| compound | case | theory | remark | E_ad (negative values indicate attraction to the surface) [eV] |
|---|---|---|---|---|
| Si₀.₅Ge₀.₅(100) with OH on each dimer's Si and H on its Ge, on alternate sides of the row, with adsorbed SiCl₄ | molecularly adsorbed at 0.82 per nm² | RPA@PBEsol//r2SCAN+rVV10 | not checked against measurements; one random arrangement of the alloy | -0.28 |